{"compound": "AsRbSn", "space_group": "R3m", "method": "HSE", "formation energy [eV per atom]": -0.4}
{"compound": "Al₂CaMg", "space_group": "Fm-3m", "method": "GGA-PBEsol", "formation energy [eV per atom]": -0.1}